With PET-MAD-S 1.6 (machine-learned potential), we obtain for BeMgPo2 in P-4m2, no. 115 an incompressibility of 37 GPa.
Calculations on Pt2AuCu5 intermetallic in I4/mmm, no. 139 with PET-OMAD-S (machine-learned potential) yield an incompressibility of 174 GPa.
Calculations on TaWNi12Ga2 intermetallic in I4/mmm, no. 139 with SevenNet-0 (machine-learned potential) yield an incompressibility of 207 GPa.
With r²SCAN, we obtain for YbAgIn2 intermetallic in Cmcm, no. 63 an incompressibility of 60 GPa.